Computed values

r2SCAN+rVV10 predicts that Cu(001) on PbF2(111) (fluorite structure) has an interlayer distance at the interface of 2.09 Å.

r2SCAN+rVV10 predicts that Al(001) on YF3(111) (β-YF3 structure) has an interlayer distance at the interface of 1.62 Å.

r2SCAN+rVV10 predicts that Re (0001) on Sr-terminated SrHfO3 (010) has an interlayer distance at the interface of 2.52 Å.

r2SCAN+rVV10 gives Nb (110) on TiC (110) an interlayer distance at the interface of 1.23 Å.

r2SCAN+rVV10 predicts that Cu3Au (111) on β-gallia-structured Al2O3 (100) has an interlayer distance at the interface of 2.63 Å.

r2SCAN+rVV10 predicts that In (101) on LiTaO3 (10−10) has an interlayer distance at the interface of 2.11 Å.

r2SCAN+rVV10 predicts that Sn (100) on PbWO4 (101) has an interlayer distance at the interface of 2.57 Å.

r2SCAN+rVV10 gives Pd (001) on La2SiO5 (100) an interlayer distance at the interface of 2.13 Å.

r2SCAN+rVV10 gives Ni (001) on KCl (110) an interlayer distance at the interface of 2.25 Å.

r2SCAN+rVV10 predicts that Ru (0001) on LiGaO2 (010) has an interlayer distance at the interface of 1.80 Å.

r2SCAN+rVV10 predicts that TiAl (101) on ThO2 (110) has an interlayer distance at the interface of 2.13 Å.

r2SCAN+rVV10 predicts that Cr(110) on Ta2C(0001) (anti-CdI2 structure) has an interlayer distance at the interface of 2.31 Å.